Simulation summary

Compound, Space group, Case, lab value, Functional, Result
orthorhombic ZnCd₃SeS₃, Pmm2, "P_S defect (next to 3 Cd and 1 Zn), 1 of 12 replaced", -, PET-MAD-S 1.6 (machine-learned potential), ΔE_sub 2.08 eV
hexagonal InN, -, "(10-10) face, 9.2 Å thin film", -, GGA-PBEsol, average nearest-neighbour interatomic distance 2.093 Å; distance between the top and bottom atomic planes of the slab 7.176 Å; closest atom–atom distance 2.040 Å
trigonal Zn₂CdMgS₄, P3m1, -, -, GGA-PBE, ΔH_f -0.91 eV atom⁻¹
wurtzite AlN, P6₃mc, "(10-10) face, 13.5 Å thin film", AlN (P63mc): electron affinity 1.9 eV, r2SCAN+rVV10, EA 2.73 eV